{"formula": "slab of AlN(0001) passivated with OH on ¾ of its uppermost Al atoms and H₂O on the remaining ¼, at an added HCl coverage of 4.0 per nm²", "case": "simulation cell with a 1.00 nm² cross-section parallel to the surface", "xc": "r²SCAN+rVV10", "remark": "a rebuilt layer, which a real surface needn't reach; from a provisional projection; the polar slab has an unscreened field; the starting surface has a lower form", "mean ICOHP of the intact N–Al back bonds before modification, for surface N bonded to 1 H of the added atoms [eV]": -5.71, "avg. ICOHP (N–Al back bonds, intact), after modification, surface N bound to 1 added H [eV]": -5.58}